DFT results

Q: What does LDA give for rhombohedral PbSn (space group R-3m) (-1.5% biaxial strain in the (10-10) plane)?
A: The calculated band gap is 0.00 eV.

Task: estimate the MACE-MPA-0 (machine-learned potential) result for tetragonal Sn2ZrTiO6 (space group P4mm) (remark: doubtful: it relaxed to a cell whose proportions differ from the given one's by over 8%).
Answer: energy relative to the P4/mmm structure -127.3 meV/atom

Q: What does PBEsol give for monoclinic InGaSeTe (space group Cm)?
A: The lattice constant a is 17.75 Å, the lattice constant b is 4.145 Å, the lattice constant c is 8.208 Å, the density is 6.633 g/cm³, the mean distance to the nearest neighbour is 2.809 Å and the β of the conventional cell is 103.4 °.

Q: What does PBEsol give for monoclinic Ir4CdAlB4 (space group C2/m)?
A: The volume is 11.7 Å³/atom.